Simulation summary

Q: What does HISS give for the Cl dopant at the O site of amorphous Ga-Zn-O with cation ratio Ga:Zn = 2:1 (at an O site with original bond lengths of 1.83 and 1.84 Å (Ga–O) and 2.02 Å (Zn–O)) (remark: a learned potential made the glass; not checked against measurements; one site in one model; includes a lasting rearrangement of the glass)?
A: The reaction energy of filling the O vacancy (negative if favourable) (from ½Cl2, charge 0 when empty and +1 when filled, Fermi level at the conduction band minimum) is -1.54 eV and the reaction energy of filling the O vacancy (negative if favourable) (from ½Cl2, charge +2 when empty and +1 when filled, Fermi level at the conduction band minimum) is -3.71 eV.